Calculations on tetragonal ZrW₄N₅ (I4/m) with SCAN (remark: doubtful) yield a density of states within about 0.2 eV of the Fermi level of 0.329 states/eV per atom.
With AM05, we obtain for L12 LaSn₃ (remark: doubtful) a density of states within about 0.2 eV of the Fermi level of 0.590 states/eV per atom and a mean Fermi velocity of 6.235 10⁵ m/s.
With PBEsol, we obtain for orthorhombic HfTiNb₂N₄ (Pmm2) (under biaxial strain of +0.75% in the (001) plane) a density of states within about 0.2 eV of the Fermi level of 0.428 states/eV per atom, an energy relative to the unstrained cell of 1.996 meV/atom and a mean in-plane stress, positive in tension of 4.270 GPa.
Calculations on trigonal HfNb₂N₃ (P-3m1) with LDA yield a density of states within about 0.2 eV of the Fermi level of 0.417 states/eV per atom.
With PBE, we obtain for layered perovskite Sr₂MoO₄ (I4/mmm) (at 2 gigapascals) a density of states within about 0.2 eV of the Fermi level of 0.369 states/eV per atom.
With PBEsol, we obtain for trigonal Co₂Ag₂AlAs (P3m1) a density of states within about 0.2 eV of the Fermi level of 0.754 states/eV per atom.
Calculations on monoclinic CoPdNi₂Ge₄ (Pm) (-3.6% biaxial (001) strain at constant perpendicular cell length) with PBE yield a density of states within about 0.2 eV of the Fermi level of 0.304 states/eV per atom.
Calculations on tetragonal Sc₂Al₂As₃N (I4/mmm) with PBEsol yield a density of states within about 0.2 eV of the Fermi level of 0.169 states/eV per atom, a shear modulus (Hill average) of 59.73 GPa, a Young's modulus (Hill average) of 149.8 GPa, an elastic constant C11 of 214.8 GPa, an elastic constant C12 of 52.39 GPa and an elastic constant C13 of 42.95 GPa.
Calculations on tetragonal Hf₂TiVN₄ (P4mm) (-2.4% [100] uniaxial strain) with revTPSS yield a density of states within about 0.2 eV of the Fermi level of 0.489 states/eV per atom.
With r2SCAN, we obtain for fcc Ni a density of states within about 0.2 eV of the Fermi level of 1.267 states/eV per atom, a mean Fermi velocity of 3.455 10⁵ m/s, a spin polarisation near the Fermi level of -77.59 % and a largest spin moment on one atom of 0.752 μB. Experiment gives it an ordered moment of 0.6 μB (fcc, for Ni, 0 K, neutron diffraction).
Calculations on hexagonal CuIn₂SnO₆ (P-6m2) (under biaxial strain of -0.5% in the (0001) plane) with PBEsol yield a density of states within about 0.2 eV of the Fermi level of 0.262 states/eV per atom, a spin polarisation near the Fermi level of 64.93 %, a largest spin moment on one atom of 0.543 μB, an energy relative to the unstrained cell of 0.622 meV/atom and a mean in-plane stress, positive in tension of -1.249 GPa.
With LDA, we obtain for tetragonal GeScInTe₄ (I-4m2) a density of states within about 0.2 eV of the Fermi level of 0.392 states/eV per atom.
Calculations on hexagonal HfNbN₂ (P-6m2) (lattice parameters set to HfMoN₂ values) with rSCAN yield a density of states within about 0.2 eV of the Fermi level of 0.303 states/eV per atom and a mean Fermi velocity of 4.826 10⁵ m/s.
Calculations on an atomically thin sheet of TaS₂ with PBEsol yield a density of states within about 0.2 eV of the Fermi level of 0.735 states/eV per atom.
Calculations on monoclinic HfZr₂TiN₄ (C2/m) (+1% [001] uniaxial strain) with PBEsol yield a density of states within about 0.2 eV of the Fermi level of 0.363 states/eV per atom, an energy relative to the unstrained cell of 1.194 meV/atom and a uniaxial stress, positive in tension of 3.555 GPa.
With PBEsol, we obtain for orthorhombic TiW (Cmmm) (under biaxial strain of -1% in the (001) plane) a density of states within about 0.2 eV of the Fermi level of 1.371 states/eV per atom, a mean Fermi velocity of 4.170 10⁵ m/s and a mean in-plane stress, positive in tension of -3.100 GPa.
Calculations on hexagonal SnC (P6₃/mmc) with rVV10 yield a density of states within about 0.2 eV of the Fermi level of 0.015 states/eV per atom.
Calculations on hexagonal ZrMoSi (P-62m) with PBE yield a density of states within about 0.2 eV of the Fermi level of 1.064 states/eV per atom.
Calculations on rock salt YSe (Fm-3m) with SCAN yield a density of states within about 0.2 eV of the Fermi level of 0.483 states/eV per atom and a mean Fermi velocity of 8.781 10⁵ m/s.
With PBEsol, we obtain for orthorhombic TiPdSi₂ (Pmc2₁) (-3.6% [001] uniaxial strain) a density of states within about 0.2 eV of the Fermi level of 0.412 states/eV per atom, an energy relative to the unstrained cell of 5.971 meV/atom and a uniaxial stress, positive in tension of -3.763 GPa.
Calculations on trigonal NbWS₂Se₂ (P3m1) (under biaxial strain of +1% in the (0001) plane) with GFN1-xTB (tight binding) yield a density of states within about 0.2 eV of the Fermi level of 0.787 states/eV per atom, an energy relative to the unstrained cell of 1.994 meV/atom and a mean in-plane stress, positive in tension of 1.625 GPa.
With PBEsol, we obtain for an atomically thin sheet of Fe₂PCl (uniaxial ε = -0.5% along the shortest lattice translation) (remark: doubtful: the cells may differ in a second way, such as a distortion that only some of them made, so their differences needn't come from the stated change) a density of states within about 0.2 eV of the Fermi level of 0.753 states/eV per atom, a spin polarisation near the Fermi level of -8.41 %, a largest spin moment on one atom of 2.120 μB, an energy relative to the unstrained cell of -1.140 meV/atom and a uniaxial stress, positive in tension of 0.935 N/m.
With PBE, we obtain for tetragonal GeScGaTe₄ (I-4m2) a density of states within about 0.2 eV of the Fermi level of 0.554 states/eV per atom.
Calculations on rhombohedral PbSnBi₂ (R3m) (at 4 gigapascals) with PBE yield a density of states within about 0.2 eV of the Fermi level of 0.493 states/eV per atom and a mean Fermi velocity of 10.37 10⁵ m/s.
With WC, we obtain for RhPtCu6 (P-6m2) a density of states within about 0.2 eV of the Fermi level of 0.603 states/eV per atom.
With PBEsol, we obtain for orthorhombic AuIn₈Sb (C222) (lattice parameters set to AuSn₈Sb values) a density of states within about 0.2 eV of the Fermi level of 0.475 states/eV per atom.
Calculations on V3Sb2 (R-3m) (-2% biaxial strain in the (0001) plane) with r2SCAN yield a density of states within about 0.2 eV of the Fermi level of 0.734 states/eV per atom, an energy relative to the unstrained cell of 14.33 meV/atom and a mean in-plane stress, positive in tension of -6.781 GPa.
With revTPSS, we obtain for rhombohedral Hf₂Ta₃C₅ (R-3m) (-1% [1-100] uniaxial strain) a density of states within about 0.2 eV of the Fermi level of 0.248 states/eV per atom.
Calculations on rhombohedral Cd₂AsCl (R-3m) with PBEsol yield a density of states within about 0.2 eV of the Fermi level of 0.212 states/eV per atom and a mean Fermi velocity of 5.678 10⁵ m/s.
Calculations on rhombohedral CoF₃ (R-3c) with PBEsol yield a density of states within about 0.2 eV of the Fermi level of 0.919 states/eV per atom, a spin polarisation near the Fermi level of -63.81 % and a largest spin moment on one atom of 1.729 μB. Measurements on it find an ordered moment of 4.4 μB (rhombohedral VF3 type, for Co, neutron diffraction).
Calculations on tetragonal CoPdGe (P4/nmm) (lattice parameters set to IrPdGe values) with r2SCAN yield a density of states within about 0.2 eV of the Fermi level of 0.503 states/eV per atom, a spin polarisation near the Fermi level of -60.24 % and a largest spin moment on one atom of 1.272 μB.
Calculations on monoclinic Co₂PtNiSi₄ (Pm) with PBEsol yield a density of states within about 0.2 eV of the Fermi level of 0.245 states/eV per atom.